Simulation summary

Formula; Symmetry; System; Functional; Remark; Result; expt.
NbMoCu3Al3; Pmm2; -1.2% uniaxial strain along [001]; LDA; -; density of states within about 0.2 eV of the Fermi level 0.574 states/eV per atom; -
ZrAgIn; P-62m; -; LDA; -; density of states within about 0.2 eV of the Fermi level 0.594 states/eV per atom; -
WAlS4; Cmmm, no. 65; -; BEEF-vdW; -; density of states within about 0.2 eV of the Fermi level 0.633 states/eV per atom; -
TaCoNiPt; F-43m, no. 216; -; r²SCAN; -; "density of states within about 0.2 eV of the Fermi level 0.589 states/eV per atom; mean Fermi velocity 3.161 10⁵ m/s"; -
In3As2Sb; P-3m1; -; MS-B86bl; -; density of states within about 0.2 eV of the Fermi level 0.473 states/eV per atom; -
CaSb2O6; P4/mmm, no. 123; -; LDA; -; density of states within about 0.2 eV of the Fermi level 0.157 states/eV per atom; -
Co2B3; P63/mmc, no. 194; in the Ru2B3 lattice; TASK; -; density of states within about 0.2 eV of the Fermi level 0.699 states/eV per atom; -
Hf2ZrSe4Te2; P-3m1, no. 164; +1% biaxial strain parallel to (0001); LDA; -; density of states within about 0.2 eV of the Fermi level 0.170 states/eV per atom; -
VMo5; Cmmm, no. 65; -; r2SCAN+rVV10; -; density of states within about 0.2 eV of the Fermi level 0.497 states/eV per atom; -
Mg3Y3PtCu2; P-62m; at 8 GPa; HSE; -; density of states within about 0.2 eV of the Fermi level 0.722 states/eV per atom; -
Ru2FeAl; Fm-3m, no. 225; (110) in-plane biaxial strain of +1.6%, no out-of-plane cell relaxation; LDA; not the ground state; "density of states within about 0.2 eV of the Fermi level 0.782 states/eV per atom; mean Fermi velocity 3.003 10⁵ m/s; spin polarisation near the Fermi level 46.22 %; largest spin moment on one atom 2.559 μB; magnetocrystalline anisotropy (positive for an easy axis) 0.008 meV/atom; magnetocrystalline anisotropy per volume (positive for an easy axis) 0.096 MJ/m³"; -
MnS2; Fmm2, no. 42; -; GGA-PBEsol; -; "density of states within about 0.2 eV of the Fermi level 0.542 states/eV per atom; mean Fermi velocity 2.661 10⁵ m/s; spin polarisation near the Fermi level 88.99 %; largest spin moment on one atom 1.163 μB"; MnS2 (Pa-3): ordered moment 5 μB (for Mn, 4.2 K)